Calculated properties

formula & space group & system & theory & remark & theoretical band gap [eV] & experiment \\
\hline
ordered AlSb$_{0.5}$P$_{0.5}$ & P$\bar{6}$m2, #187 & - & LDA & - & 0.00 & - \\
SnGeSeTe & Pmm2, #25 & biaxially strained by -0.75% in the (001) plane & HSE06 & doubtful: the step to a band edge, which was taken from another method's bands, may not hold here & 0.00 & - \\
fluorite calcium difluoride & - & -0.75% [110] uniaxial strain & GW (G0W0 from PBE) & - & 10.54 & unstrained CaF2 (fluorite, Fm-3m): band gap = 12.2 eV (low temperature) \\
tetragonal bismuthyl chloride & P4/nmm, #129 & - & LDA (VWN)+SOC & - & 2.40 & band gap = 3.4 eV \\
Te$_5$Se$_7$ & P1, #1 & - & r²SCAN+D3(BJ) & doubtful: it relaxed to a cell whose proportions differ from the given one's by over 8% & 0.49 & - \\
HfZr$_2$TiO$_8$ & I$\bar{4}$2m, #121 & biaxially strained by -2% in the (110) plane & r2SCAN & - & 3.85 & - \\
ordered Sr$_{0.5}$Ca$_{0.5}$F$_2$ & R$\bar{3}$m, #166 & +3% biaxial strain in (0001), no Poisson relaxation & PBE & - & 6.45 & - \\
InBSbAs & P3m1 & - & HSE06 & - & 0.00 & - \\
In$_7$GaAs$_6$Sb$_2$ & Pm, #6 & - & PBEsol & - & 0.00 & - \\
PbGeC2 & P3m1 & on the lattice of PbSiC2 & HSE06 & - & 1.25 & - \\
anti-CdCl2-type cesium monoxide & - & biaxially strained by -3.6% in the (0001) plane & HSE06@PBE & - & 2.48 & unstrained Cs2O (R-3m): band gap = 2.0 eV (approximate) \\
Ga$_2$AlSb$_3$ & I$\bar{4}$m2, #119 & biaxially strained by -2% in the (001) plane & PBEsol & - & 0.45 & - \\